DFT results

At the DFT-r2SCAN level, orthorhombic Gd2SbO2 (Cmce, orthorhombic) shows a mass density of 7.56 g/cm³, a ΔE vs. competing phases of -52 meV/atom and an atomization energy per atom of 6.16 eV/atom.

According to r2SCAN+rVV10, the (0001) surface of MoSeS (P-3m1) has a surface formation energy of 0.19 J/m^2.